DFT results

When ReAgF6 (R-3) is calculated with PBEsol, the lowest ω_opt(Γ) (< 0 if imaginary) is 67.55 1/cm.
We ran HSE06 on Pd2HgCu3 (No. 123) and found that its lowest ω_opt(Γ) (< 0 if imaginary) is 75.16 1/cm.
When GaAlIn2SbAs3 (No. 25) is calculated with PET-OMAD-S (machine-learned potential), the cell volume per atom is 26.8 Å³/atom.
We ran HSE06 on K5AuSb2 (R-3m) and found that its formation enthalpy is -0.53 eV/atom.
When Zr4C2TeSe (No. 187) is calculated with HISS, the calculated band-gap energy is 0.00 eV.
We ran PET-MAD-S 1.6 (machine-learned potential) on WMoSi (No. 59) and found that its formation enthalpy is -0.16 eV/atom.
We ran Tersoff (force field) on 2H-SiC (P63mc) (+2.4% biaxial strain in the (11-20) plane, other dimensions held) and found that its ΔE vs. the undeformed cell is 20.50 meV per atom and its mean in-plane normal stress in the tension-positive convention is 13.29 GPa.
When DyIrSi3 (No. 107) (+2% strain along the [100] axis, no transverse cell relaxation) is calculated with PBEsol, the calculated band-gap energy is 0.00 eV.
When w-BN (No. 186) (applied [1-100]–[11-20] shear of +2.25%) is calculated with r2SCAN, the mean NN distance is 1.550 Å, the minimum distance from N to its nearest neighbors is 1.550 Å and the longest N bond length in the first coordination shell is 1.576 Å.
We ran SCAN on LiYAuTl (No. 216) and found that its formation enthalpy is -0.74 eV/atom.
We ran r2SCAN+rVV10 on Ti2SSeTe2 (No. 156) and found that its density of states N(E) averaged over approximately EF ± 0.2 eV is 0.400 states/eV per atom, its shear modulus (VRH average) is 20.26 GPa, its Hill Young's modulus EH is 50.37 GPa, its C11 is 97.68 GPa, its C12 is 25.35 GPa and its C13 is 10.60 GPa.
We ran rVV10 on ordered Sn2Te0.5S2.5 (No. 8) and found that its mean Te–neighbor distance (3 nearest neighbors) is 2.945 Å and its mean S–neighbor distance (3 nearest neighbors) is 2.734 Å.
When SrZn2F6 (No. 162) (uniaxially strained by -2% along [1-100]) is calculated with PBEsol (remark: without LO-TO splitting), the ω_max(Γ) is 441 1/cm.
When ordered Mg1.5Zn0.5In (No. 123) is calculated with PBEsol (remark: without LO-TO splitting), the ω_max(Γ) is 207 1/cm.
When ZrTiZn4 (F-43m) is calculated with PBEsol, the calculated band-gap energy is 0.00 eV.
When Cu3ZnGa2 (P4/mmm) is calculated with PBEsol, the density of states N(E) averaged over approximately EF ± 0.2 eV is 0.234 states/eV per atom.